rock-salt lead sulfide, interstitial arsenic by DD-RSH-CAM (remark: a lower state may be missing; the guest may have taken a host atom's site; spin-orbit coupling matters here, and is left out; a charge may not be stable; this method missed its lab check) -> charge-state transition level (+1/+3) referenced to the VBM 0.23 eV, charge-state transition level (+1/+3) under the CBM 0.36 eV
β-Si3N4(0001) with 6.0 OH and 6.0 NH per nm², etch step (*N)2(*NH)Si(OH) + HF(g) + H2O(g) → (*N)2(*NH)SiF + H2O(g) + H2O(g) (HF replacing OH, with H2O as the proton's relay), 1.50 nm² cell by HSE06-D3(BJ)//r2SCAN+rVV10 (remark: not checked against measurements; the surface is metastable, as it has a lower form) -> ΔE_ads of the co-adsorbed reactant pair (negative if favorable) -1.17 eV, ΔE (separated reactants → separated products) -0.26 eV
Re(0001) (clean surface), ordered monolayer of the carboxylic acid C7H6O2 (R-COOH → RCOO* + ½ H2, R = phenyl), grafting density 3.81 molecules/nm², 2 per simulation cell by optB88-vdW on rev-vdW-DF2 geometries (remark: this kind of calculation missed its lab check; such changes were mostly too negative; noisy by about 0.05 eV; a ring has leant over, and binds through its carbons) -> work function change upon coating -1.44 eV
Rh(111) (clean surface), ordered monolayer of the carboxylic acid C11H5F17O2 (R-COOH → RCOO* + ½ H2, R = 1H,1H,2H,2H-perfluorodecyl), grafting density 3.22 molecules/nm², 2 per simulation cell by rev-vdW-DF2 (remark: this kind of calculation missed its lab check; such tilts were far too large) -> tail tilt ⟨θ⟩ from the surface normal 35 °
the reaction SiH2F* → SiHF* + H* on Si-terminated ZrSi2(021) (axes c < a < b) by r2SCAN+rVV10//rev-vdW-DF2 (remark: not checked against measurements) -> surface reaction energy ΔE, each adsorbate in its own cell -0.37 eV
interstitial O near the interface of orthorhombic Hf0.5Zr0.5O2(100) on amorphous SiO2, 1.6 Å into the orthorhombic Hf0.5Zr0.5O2 from interface 2, bonded to 2 Hf + 1 O + 1 Zr at charge +2, bonded to 1 Hf + 2 Zr at charge -2, Fermi level at the VBM of orthorhombic Hf0.5Zr0.5O2, against O2 molecules by HISS (remark: one site in one model; its depth differs with its charge; not checked against measurements) -> formation energy for a defect charge of +2 -1.73 eV
GaAs (F-43m) at 6.25% Hf occupancy of the Ga site (1.4×10²¹ Hf atoms per cm³), periodic neutral impurities, r2SCAN lattice of the undoped host, spin-orbit coupling neglected by TASK on r2SCAN geometries (remark: not checked against measurements) -> VBM shift upon doping, with host-core alignment -0.202 eV, Bloch character retained by the valence band edge 91 %, projection of the VBM state onto Hf 5.0 %, E_v(minority spin) − E_v(majority spin) 0.032 eV, ΔE_CBM (doped minus undoped, host cores aligned) 0.136 eV, conduction-band-edge spectral weight after doping 88 %
(101) face of α-cristobalite (SiO2) bearing 4.9 single silanols (≡Si–OH) per square nanometre, reaction O-Zr(NMe2)3* + H2S → O-Zr(NMe2)2(SH)* + HNMe2 (co-reactant's ligand exchange; following O-H* + Zr(NMe2)4 → O-Zr(NMe2)3* + HNMe2; the grafted Zr is bonded to one O and one OH of the surface), calculated in a cell of 1.63 square nanometers by r2SCAN+rVV10 (remark: the starting surface has a lower form; charges from the smooth valence density) -> Bader charge on the reacting Zr atom in the transition state 2.49 e, Bader charge on the reacting N atom in the transition state -1.24 e, Bader charge on the reacting S atom in the transition state -0.33 e, Bader charge on the reacting H atom in the transition state 0.24 e
gaseous RuCp(allyl)(CO), name: (allyl)(carbonyl)(cyclopentadienyl)ruthenium by binary-encounter-Bethe (BEB) theory on G0W0 levels//ωB97X-D3(BJ) (remark: not checked against measurements) -> total electron-impact ionization cross section at 8 eV 0.0431 Å², total electron-impact ionization cross section at 10 eV 1.16 Å², total electron-impact ionization cross section at 12 eV 2.92 Å², total electron-impact ionization cross section at 15 eV 6.08 Å², total electron-impact ionization cross section at 20 eV 12.4 Å², total electron-impact ionization cross section at 30 eV 21.4 Å²
thermal ALD of NiAl on Al-terminated NiAl(100) from Ni(Me-amd)2, then AlCl3, then H2, doses: 10 Pa for 2 s then 100 Pa for 10 s then 100 Pa for 10 s, with 5 s purges, Me-amd: N,N'-dimethylacetamidinate by a mean-field microkinetic model on rev-vdW-DF2 (worse than guessing on published processes) (remark: this model missed its lab check; growth from the precursor alone may be false; the precursor already loosens a ligand as it lands; the model has no sink for the precursor's carbon, so any that stays limits growth; by-products leave only because the model's crowding weakens their binding; unlimited, CVD-like growth from an endless supply of gas, off the film's composition, with solid C favoured) -> net number of Al atoms deposited per unit area per cycle at 100 °C 0.00 atoms/nm², net number of Ni atoms deposited per unit area per cycle at 100 °C 5.7 atoms/nm², net number of Al atoms deposited per unit area per cycle at 300 °C 0.56 atoms/nm², net number of Ni atoms deposited per unit area per cycle at 300 °C 1100 atoms/nm², net number of Al atoms deposited per unit area per cycle at 400 °C 1.1 atoms/nm², net number of Ni atoms deposited per unit area per cycle at 400 °C 31 atoms/nm²
P penetration into CoSi2(110) (Co/Si termination), 1.2 P/nm², most stable site at depth ≤ 2.15 Å → most stable site at 2.15–4.3 Å depth by BEEF-vdW on rescaled rev-vdW-DF2 geometries (remark: not checked against measurements; the saddle leads to a state with a displaced host atom; not the effective barrier, as the route passes a lower minimum that would trap the atom) -> energy of the saddle point relative to the starting site, without zero-point energy 0.10 eV
•N≡Ga2Al center near the SiO2 interface with polar Al0.25Ga0.75N surfaces, 0.8 Å into the Al0.25Ga0.75N from interface 2, the N face, (000-1), of Al0.25Ga0.75N against SiO2, total charge 0, reaction: N-H + H′2 → N-H′ + HH′ by HISS + transition-state theory with a kT/h prefactor (remark: one path at one site in one model; not checked against measurements) -> log10 of the ZPE-corrected forward rate constant in s⁻¹ at 125 °C -17.4, log10 of the ZPE-corrected forward rate constant in s⁻¹ at 400 °C -4.8, log10(k_reverse [s⁻¹]) at 125 °C, incl. ZPE -17.4, log10(k_reverse [s⁻¹]) at 400 °C, incl. ZPE -4.8
gas-phase protolysis Pt(acac)2 + (CH3)2NNH2 → Pt(CH3N(CH3)NH)(acac) + Hacac, Hacac: acetylacetone (enol), acac: acetylacetonate by transition-state theory with Eckart tunneling on PBE0-D3(BJ)//ωB97X-D3(BJ) (remark: the same calculation in ωB97M-V missed its lab check on rates; part of the path wasn't followed, so the barrier may be higher) -> log10(k_∞/cm³ molecule⁻¹ s⁻¹) at 100 °C -27.4, log10(k_∞/cm³ molecule⁻¹ s⁻¹) at 200 °C -24.8, log10(k_∞/cm³ molecule⁻¹ s⁻¹) at 300 °C -23.1, log10(k_∞/cm³ molecule⁻¹ s⁻¹) at 400 °C -21.9
Al(CH3)2(OH) + H2O → Al(CH3)(OH)2 + CH4 (gas-phase protonolysis) by PW6B95-D3(BJ)//ωB97X-D3(BJ) -> ΔH of reaction at 298 K -142.6 kJ/mol
N replacing O, plus added H, near the interface of an amorphous Al2O3 layer on amorphous InGa3Zn2O8, in the amorphous InGa3Zn2O8, 0.2 Å away from interface 1 by hybrid DFT (HSE06) (remark: one site in one model; a metastable level; the passivant doesn't stay bonded at the defect; its depth differs with its charge; this method missed its lab check) -> ε(+1/0) − E_VBM, a-InGa3Zn2O8 1.06 eV
O on N's site with added H near the interface of pseudomorphic Al0.25Ga0.75N on GaN(0001), at a depth of 4.2 Å in GaN, measured from interface 1 between its Ga face (0001) and Al0.25Ga0.75N by hybrid DFT (HSE06) (remark: one site in one model; one charge is only metastable; the passivant doesn't stay bonded at the defect; this method missed its lab check) -> +2/+1 trap level above the GaN valence band edge 3.29 eV
amorphous In-Zn oxide (In:Zn = 2:1), O atom (neighbours Zn at 1.93 Å (which has 4 O), Zn at 2.02 Å (4 O), Zn at 2.06 Å (4 O), In at 2.14 Å (5 O)), defect-free, quenched sample 8 by DFT (r2SCAN) (remark: not checked against measurements; a learned potential made the glass) -> initial-state contribution to the O 1s binding energy shift from the average over O atoms in the defect-free film 0.45 eV
gas-phase abstraction Sc(Me-amd)3 + OH → Sc(CH3NC(CH2)NCH3)(Me-amd)2 + H2O, Me-amd: N,N'-dimethylacetamidinate by transition-state theory with Eckart tunneling on r2SCAN-D4//ωB97X-D3(BJ) (remark: not checked against measurements; overstated, as the saddle lies below the reactants) -> log10(k_∞/cm³ molecule⁻¹ s⁻¹) at 100 °C -9.3, log10(k_∞/cm³ molecule⁻¹ s⁻¹) at 200 °C -9.8, log10(k_∞/cm³ molecule⁻¹ s⁻¹) at 300 °C -10.4, log10(k_∞/cm³ molecule⁻¹ s⁻¹) at 400 °C -10.8
CHF3 on fluorinated cubic bixbyite Y2O3(111) with F_br at 3.1 nm⁻², intact molecule, surface coverage 0.52 nm^-2 by rev-vdW-DF2//r2SCAN+rVV10 (remark: not checked against measurements) -> adsorption energy, defined as E(adsorbate/surface) − E(surface) − E(free adsorbate) -0.51 eV
theta-alumina, vacancy on the aluminum sublattice next to oxygen-site nitrogen, charge -1, spin 1/2, on the Al site with 4 O at a mean 1.77 Å and the O site with 3 Al at a mean 1.79 Å, about C1 symmetry, nucleus: O with 4 Al at 1.90 to 1.95 Å, 2.59 Å from the atom with the most spin by r2SCAN on HSE06 geometries (remark: this charge is never the stable one; in a test radical the isotropic part was over 25% off the all-electron value) -> isotropic hyperfine parameter a for ¹⁷O -10.5 MHz, uniaxial hyperfine constant b of the oxygen-17 nucleus (A∥ = a + 2b) -4.00 MHz
the reaction AlH2(N(CH3)3)* → AlH2* + N(CH3)3* on Al-terminated D023-ZrAl3(110) by r2SCAN+rVV10//rev-vdW-DF2 (remark: the same calculation in rev-vdW-DF2 missed its lab check) -> E_a from the adsorbed reactant 0.77 eV
gaseous BiF4, name: bismuth tetrafluoride by binary-encounter-Bethe (BEB) theory on G0W0 levels//ωB97X-D3(BJ) (remark: this method missed its lab check) -> σ_max (total electron-impact ionization) 8.46 Å²
PtAl2 [Fm-3m], randomly placed Al atoms on Pt sites, 5.8 per 100 lattice sites, or 17% of the Pt sites by r2SCAN on PBEsol geometries -> g(E_F), electronic density of states per atom at the Fermi level 0.35 states/(eV atom)
Mg_4/C54-TiSi2(001) (bare), most stable configuration found, no reaction with the surface by r2SCAN+rVV10 (remark: this method missed its lab check; rests on an intact structure that is metastable against reacting with the surface; the thin slab distorts; the surface is metastable, as it has a lower form) -> average adatom–adatom binding energy per atom of the cluster, isolated-adatom reference (positive = attractive) 0.44 eV, binding energy of one atom to the rest of the adsorbed cluster, relative to an isolated adatom (positive if bound) 0.58 eV, ΔE per atom relative to bulk metal 0.13 eV, per-atom atomization energy of the supported cluster, to free atoms and the bare surface 1.68 eV, fragmentation energy into adsorbed clusters of 2 and 2 atoms 0.90 eV